formula  case  theory  remark  residual outward E_k of escaped Cl (est., E_recoil = 7.69 eV) [eV]
amorphous HfO₂ initially with 6.7 OH per nm², after 5.0 per nm² of the OH were replaced with Cl  recoil ejection of Cl from the surface, kick along the outward normal to the Cl atom, which has 3 Cl-Hf bonds to the surface and lies 2.01 Å below the highest atom, 1.19 nm² cell at 0 K  r²SCAN molecular dynamics  not checked against measurements; the fragment may still share charge with the slab where its flight was stopped; a learned potential made the glass  0.34